Simulation summary

Crystal & Symmetry & Functional & Remark & Result \\
\hline
Li3RuCu3 & P-3 & r²SCAN & - & formation energy from the elements 0.20 eV atom⁻¹ \\
TlLaF6 & C2/m & r²SCAN & - & calculated minimum direct band gap 3.40 eV \\
Ra3CoO5 & R3c & r2SCAN+U & the crystal is unstable & O2 release energy 3.63 eV per molecule \\
Ba3Al2O5Cl2 & I4/mmm & DD-r2SCANH with spin-orbit coupling & - & calculated energy band gap 6.02 eV \\